Calculated properties

Q: What does r2SCAN+rVV10 give for SrF2(110) with a Sr3BiN(110) overlayer?
A: The work of separation is 0.706 J/m², the shortest distance across is 2.41 Å and the interface dipole is 0.663 eV.

Q: What does HSE06 + spin-orbit coupling give for a GaSb/InAs heterostructure on InAs0.8125P0.1875(110)?
A: The electron barrier from the first layer into the second is -0.976 eV, the hole barrier from the first layer into the second is 0.639 eV, the computed first layer's gap is 0.662 eV and the computed second layer's gap is 0.324 eV.
When the interface of GaSb with InAs is measured, the conduction band offset is 0.92 eV (in size) and the valence band offset is 0.51 eV (in size).

Q: What does r2SCAN+rVV10 with HSE06 band edges give for PbF2(110) deposited on SrF2(110), coincidence cell 2?
A: The valence offset (film less substrate) is 2.37 eV and the conduction offset (film less substrate) is -1.27 eV.

Q: What does r2SCAN+rVV10 with HSE06 band edges give for Ag2ZnSiO4(010) deposited on BaI2(101)?
A: The valence offset (film less substrate) is -0.742 eV and the conduction offset (film less substrate) is -2.46 eV.

Q: What does r2SCAN give for CaSc2O4 (Pnma)?
A: The magnetic moment is 0.00 μB per atom.

Task: estimate the r2SCAN result for cubic Sc3GaN (Pm-3m, #221).
Answer: density 4.35 g/cm³, energy above competing phases -83 meV/atom, cohesive energy 5.23 eV/atom and states at Fermi level 0.44 per eV per atom

Task: estimate the r2SCAN+rVV10 result for Cu2ZnSiS4(110) with an Au(111) overlayer (remark: this method failed a lab check: work of separation).
Answer: work of separation 0.723 J/m²

Task: estimate the r2SCAN+rVV10 result for Pm-3m LaMg(110) on Pm-3m HfRu(110).
Answer: work of separation 2.76 J/m², shortest distance across 2.63 Å and contact potential -1.10 eV

Q: What does r2SCAN+rVV10 with HSE06 band edges give for NdTe(100) deposited on YF3(010) (remark: this method failed a lab check: a barrier's change between two metals on one substrate; 4f levels left out)?
A: The electron barrier is 2.34 eV and the hole barrier is 7.97 eV.

Task: estimate the r2SCAN+rVV10 with HSE06 band edges result for Ge(111) deposited on tetragonal HfO2(101), coincidence cell 2.
Answer: valence offset (film less substrate) 5.17 eV and conduction offset (film less substrate) -0.468 eV
In the lab, the interface of Ge with HfO2 shows a valence band offset of 3 eV (Ge's edge is the higher, film, oxide grown by MOCVD, internal photoemission) and a conduction band offset of 2.2 eV (HfO2's edge is the higher, film, MBE oxide on nitridated Ge, internal photoemission).

Task: estimate the r2SCAN+rVV10 result for Si(110) with a CaGeN2(110) overlayer, coincidence cell 2.
Answer: work of separation 1.98 J/m², shortest distance across 1.72 Å and interface dipole -1.60 eV

Task: estimate the r2SCAN+rVV10 result for Pm-3m SrHg(110) on Pm-3n Mo3Si(110).
Answer: work of separation 2.22 J/m², shortest distance across 2.74 Å and contact potential -1.02 eV

Q: What does r2SCAN+rVV10 with HSE06 band edges give for ZnSe(110) deposited on InGaSb2(100) [zincblende (110)]?
A: The valence offset (film less substrate) is -1.28 eV.

Task: estimate the HSE06 + spin-orbit coupling result for an AlAsP (62.5% P)/AlP heterostructure on GaP(001).
Answer: electron barrier from the first layer into the second -0.0352 eV, hole barrier from the first layer into the second 0.335 eV, computed first layer's gap 1.90 eV and computed second layer's gap 2.20 eV

Q: What does r2SCAN+rVV10 give for orthorhombic silicon monoselenide (SiSe) (Cmc21, #36)?
A: The magnetic moment is 0.00 μB per atom.

Q: What does r2SCAN+rVV10 give for Sr3Ti2O7(001) with a LaMg(100) overlayer (remark: this method failed a lab check: work of separation)?
A: The work of separation is 1.80 J/m².

Task: estimate the r2SCAN result for the paraelectric lead bismuth niobate(105) surface.
Answer: surface energy 0.68 J/m²

Task: estimate the r2SCAN+rVV10 with HSE06 band edges result for TiN(100) deposited on SrAgP(10-10) (remark: this method failed a lab check: a barrier's change between two metals on one substrate).
Answer: electron barrier 0.564 eV and hole barrier 0.379 eV

Task: estimate the r2SCAN with HSE06 band edges result for Ti3Tc on amorphous ZrO2 (remark: a learned potential made the glass; doubtful).
Answer: hole barrier 4.08 eV

Q: What does r2SCAN+rVV10 with HSE06 band edges give for MnPS3(001) deposited on GdAlO3(110) (remark: 4f levels left out)?
A: The valence offset (film less substrate) is 0.142 eV and the conduction offset (film less substrate) is -3.71 eV.

Task: estimate the r2SCAN+rVV10 result for cubic BN(110) with a Ta2GaC(0001) overlayer (remark: this method failed a lab check: work of separation).
Answer: work of separation 3.76 J/m²

Task: estimate the r2SCAN+rVV10 result for hexagonal CdS(10-10) with an Ir(111) overlayer.
Answer: shortest distance across 2.38 Å and interface dipole 0.811 eV

Q: What does r2SCAN give for orthorhombic CdIn2GeN4 (Pmn21, #31)?
A: The density is 6.81 g/cm³, the energy above competing phases is -3 meV/atom and the cohesive energy is 3.72 eV/atom.

Q: What does r2SCAN+rVV10 give for NiSi(001) with a Co2FeAl(110) overlayer?
A: The work of separation is 3.40 J/m², the shortest distance across is 2.21 Å and the contact potential is 0.251 eV.